First-principles data

When an O atom (neighbours Ga at 1.85 Å (which has 4 O), Zn at 2.10 Å (4 O), In at 2.22 Å (5 O), In at 2.25 Å (5 O)) in amorphous InGaZnO4 of low density (5.24 g/cm³) (defect-free, quenched sample 7, 1 eV broadening, energy scale calibrated to ZnO's measured peak) is calculated with r2SCAN with half a core hole (remark: not checked against measurements; a learned potential made the glass), the O K-edge absorption intensity at the top of peak 1 of 4 (as a cross section) is 1.48 Mb, the O K-edge XAS peak cross-section (peak 2 of 4) is 0.79 Mb, the σ<sub>abs</sub> at the 3rd of 4 O K-edge peaks is 0.82 Mb and the O K-edge absorption cross section at the 4th of 4 peaks is 0.79 Mb. We ran LAK with a full core hole on r2SCAN geometries on an O atom (neighbours In at 2.08 Å (which has 5 O), In at 2.10 Å (4 O), In at 2.27 Å (4 O), In at 2.30 Å (5 O); 2.69 Å from the defect) at an O vacancy (charge 0; the missing O was bonded to 3 In and 1 Zn; nearest metals Zn at 1.5 Å, In at 2.1 Å, In at 2.1 Å, In at 2.6 Å and In at 3.5 Å) in a-InGaZnO (In:Ga:Zn = 2:1:1) (broadened by 1 eV, energy scale aligned to the experimental peak of ZnO) (remark: not checked against measurements; a learned potential made the glass; it may ionize in a larger cell) and found that its O K-edge absorption intensity at the top of peak 1 of 5 (as a cross section) is 0.95 Mb, its O K-edge XAS peak cross-section (peak 2 of 5) is 0.67 Mb, its σ<sub>abs</sub> at the 3rd of 5 O K-edge peaks is 0.41 Mb, its O K-edge absorption cross section at the 4th of 5 peaks is 0.37 Mb and its O K-edge absorption cross section at the 5th of 5 peaks is 0.40 Mb. We ran LAK with a full core hole on r2SCAN geometries on an O atom (neighbours Ga at 1.87 Å (which has 4 O), Zn at 1.96 Å (4 O), Zn at 1.99 Å (4 O), Ga at 2.21 Å (5 O)) in amorphous Ga-Zn oxide (Ga:Zn = 1:5) (defect-free, quenched sample 6, 1 eV broadening, energy scale calibrated to ZnO's measured peak) (remark: not checked against measurements; a learned potential made the glass) and found that its O K-edge absorption intensity at the top of peak 1 of 3 (as a cross section) is 1.08 Mb, its O K-edge XAS peak cross-section (peak 2 of 3) is 0.60 Mb and its σ<sub>abs</sub> at the 3rd of 3 O K-edge peaks is 0.38 Mb. We ran r2SCAN with a full core hole on the mean spectrum of 8 random O atoms in a-InGaZnO (In:Ga:Zn = 1:1:2) (quenched structure 5, no defects, broadening of 1 eV, energy axis shifted so the ZnO peak matches experiment) (remark: not checked against measurements; a learned potential made the glass) and found that its absorption cross-section at the only O K-edge peak is 1.04 Mb.